Calculated properties

Within r2SCAN+D3(BJ), GeS2 (germanium disulfide) (P4_2/nmc) is found to have an arithmetic mean of the Voigt and Reuss shear moduli of 15.38 GPa, a Hill Young's modulus E_H of 40.10 GPa, a C11 of 155.6 GPa, a C12 of -1.08 GPa, a C13 of 13.11 GPa and a C33 of 27.47 GPa. Experiment gives GeS2 (amorphous) a shear modulus of 6.06 GPa (glass, listed for glass transition range) and a Young's modulus of 20 GPa. A neutral Rh monovacancy in Ca2RhPd3Ge4 (P-4m2) (supercell size: 40 atoms) was studied in HSE12, where its near-Fermi-level density of states (DOS, window half-width ≈ 0.4 eV) equals 0.322 states/eV per atom.